Calculated properties

Formula & Symmetry & Theory & Elastic shear modulus [GPa] & Modulus of elasticity [GPa] & Lateral contraction ratio ν & Crystal density [g/cm3] & Bulk modulus B [GPa] & Elastic anisotropy (universal index) \\
\hline
Pd3Ag3Au2 & Pmmm & r²SCAN & 38.4 & 106 & 0.38 & 13.2 & 143 & 1.6 \\